Calculated properties

At the PET-MAD-S 1.6+D3(BJ) (machine-learned potential) level, AcGaF₆ in R3̄m, rhombohedral shows an elastic constant C44 of 42.02 GPa, a Poisson's ratio (Hill average) of 0.286, a longitudinal speed of sound in a polycrystal of 5.182 km/s, a transverse speed of sound in a polycrystal of 2.837 km/s and an elastic Debye temperature of 405.6 K.

At the GGA-PBEsol level, Hg₂Cd₄SeTe₅ in P3m1, trigonal shows an elastic constant C44 of 11.95 GPa, a Poisson's ratio (Hill average) of 0.354, a longitudinal speed of sound in a polycrystal of 3.053 km/s, a transverse speed of sound in a polycrystal of 1.450 km/s and an elastic Debye temperature of 151.0 K.